Computed values

Task: estimate the PBE result for Sm2Mn2Fe13Al2 (C2/m, #12).
Answer: cell parameter a 9.641 angstrom, b 8.408 angstrom, unit-cell parameter c 6.424 angstrom and cell angle beta (conventional cell) 100.7 °

Q: What does PBE give for ordered Hf0.25Ti0.75Si (Pm, #6) (under uniaxial strain of +2% in the [010] direction)?
A: The cell parameter a is 5.067 angstrom, the b is 3.754 angstrom, the unit-cell parameter c is 6.583 angstrom, the ρ is 5.761 g/cc, the mean distance to the closest neighbouring atom is 2.528 angstrom and the d_min(Si–first shell) is 2.433 angstrom.

Task: estimate the rev-vdW-DF2 result for HfSSe (P-3m1, #164) (external pressure of 2 GPa).
Answer: cell parameter a 3.636 angstrom, unit-cell parameter c 11.62 angstrom, ρ 7.223 g/cc and mean distance to the closest neighbouring atom 2.596 angstrom
Experiment gives HfSSe (CdI2 type, P-3m1) at ambient pressure a = 3.694 Å.

Task: estimate the PBE+D3(BJ) result for ZrSSe (P3m1, #156) (under uniaxial strain of -2.4% in the [11-20] direction).
Answer: cell parameter a 3.678 angstrom, unit-cell parameter c 5.906 angstrom, ρ 4.927 g/cc, mean distance to the closest neighbouring atom 2.586 angstrom, d_min(Zr–first shell) 2.540 angstrom and maximum distance from Zr to its first-shell neighbors 2.701 angstrom